First-principles data

ZnPb3O4 in P4mm
functional: HSE06@PBE
calculated smallest direct gap: 2.784 eV

NaLaZr2O6 in P4/mmm, on the lattice of NaLaTi2O6
functional: PBEsol
calculated smallest direct gap: 3.207 eV

dialuminum triselenide in R3, +1.5% biaxial strain in the (0001) plane
functional: r²SCAN
calculated smallest direct gap: 1.542 eV
lab value: unstrained Al2Se3 (defect wurtzite, P63mc): band gap = 3.1 eV (300 K)

Cd4SeTe3 in R3m
functional: LDA
calculated smallest direct gap: 0.249 eV

CdMgTe2 in P3m1, +1.6% biaxial strain in the (0001) plane
functional: PBE
calculated smallest direct gap: 1.285 eV

WGeO4 in P213
functional: HSE06@PBE
calculated smallest direct gap: 4.923 eV

WO3 in Pm-3m, +3% biaxial strain in the (001) plane
functional: PBE0@PBE
calculated smallest direct gap: 3.574 eV
lab value: unstrained WO3 (P21/c): smallest direct gap = 3.5 eV (direct optical gap, photoelectrochemical)

RbAgAu6S4 in Cm, on the lattice of RbKAu6S4
functional: HSE06@PBE
calculated smallest direct gap: 1.555 eV

hexagonal GeSb4Te7 in P-3m1, +1.2% biaxial strain in the (0001) plane
functional: rev-vdW-DF2
remark: doubtful: the gap is so narrow that the bands may be crossed or inverted
calculated smallest direct gap: 0.065 eV

ZnCdGa4O8 in F-43m
functional: HSE06@PBE
calculated smallest direct gap: 3.598 eV

HfTiZr2S8 in C2/m
functional: HSE06
calculated smallest direct gap: 0.879 eV

carbon in Fd-3m, +4.5% uniaxial strain along [001]
functional: PBEsol0
calculated smallest direct gap: 7.224 eV
lab value: unstrained C (diamond, Fd-3m): smallest direct gap = 7.02 eV (single crystal, 295 K, reflectance)

Ga2Al2P3As in Pm
functional: GW (G₀W₀@PBE)
calculated smallest direct gap: 1.951 eV

karrooite (magnesium dititanate), +3% biaxial strain in the (001) plane, other dimensions held
functional: PBE
calculated smallest direct gap: 2.617 eV
lab value: unstrained MgTi2O5 (pseudobrookite, Cmcm): band gap = 3.4 eV

In3SbTe6, two-dimensional (2D) nanosheet
functional: HSE06
calculated smallest direct gap: 1.068 eV

Li2YBiS4 in C2/m
functional: PBEsol
calculated smallest direct gap: 2.389 eV